Computed values

We ran PBEsol ΔSCF on r2SCAN+rVV10 geometries on a surface N atom (bonded to 2 H and 2 Si; donating an H bond to Br; 1.0 Å below the adsorbate-free surface's top heavy atom) beside reacted HBr (split into Br (with no bond to the surface) and H (on N)) on amorphous Si<sub>3</sub>N<sub>4</sub> surface with 4.3 NH<sub>2</sub> and 4.3 NH groups per nm² (θ = 0.86 nm⁻²) (remark: its lab check passed, but had no case like this; one small patch, and a learned potential made the glass; the surface is metastable, as it has a lower form; other products may be lower) and found that its N 1s binding energy (referenced to the vacuum level of the adsorbate-free surface, calibrated to one measured line) is 403.45 eV and its N 1s binding energy shift relative to the substrate peak is 2.29 eV.